Computed values

* BiCaBaBr [R-3m], uniaxial strain ε = -4.5% along [1-100]: TASK hole effective mass (harmonic mean over directions) 1.350 m0